[DFT-r2SCAN] KBeVSe3 (Cmcm, No. 63): density of states effective mass for electrons = 2.9 m_e, electron effective density of states (Nc) at 300 K = 1.2e+20 per cm³, separation between the lowest conduction band and the next one of the same spin = 1.00 eV, hole mass = 1.1 m_e, hole DOS effective mass = 2.3 m_e, VB effective density of states at 300 K = 8.5e+19 per cm³
[r2SCAN+U] AlTiV2O6 (R3, No. 146): density of states effective mass for electrons = 9.6 m_e, electron effective density of states (Nc) at 300 K = 7.4e+20 per cm³, separation between the lowest conduction band and the next one of the same spin = 0.39 eV, hole mass = 10 m_e, hole DOS effective mass = 9.0 m_e, VB effective density of states at 300 K = 6.7e+20 per cm³
[r2SCAN+rVV10] Mn(SCN)2·4H2O (P21/c, No. 14): density of states effective mass for electrons = 13 m_e, electron effective density of states (Nc) at 300 K = 1.2e+21 per cm³, separation between the lowest conduction band and the next one of the same spin = 0.00 eV, hole mass = 49 m_e, hole DOS effective mass = 15 m_e, VB effective density of states at 300 K = 1.5e+21 per cm³
[r2SCAN+rVV10] Ba2CuBr6 (P21/c, No. 14): density of states effective mass for electrons = 12 m_e, electron effective density of states (Nc) at 300 K = 9.8e+20 per cm³, separation between the lowest conduction band and the next one of the same spin = 0.00 eV, energy separation to the opposite-spin conduction band minimum = 3.64 eV, hole mass = 4.0 m_e, hole DOS effective mass = 5.2 m_e